compound  space group  system  method  elastic strain energy [meV/atom]  uniaxial stress (+ tensile, − compressive) [GPa]
Na4SiO4 (sodium orthosilicate)  P-1  -3% strain along the [010] axis, no transverse cell relaxation  PBE  4.259  -3.448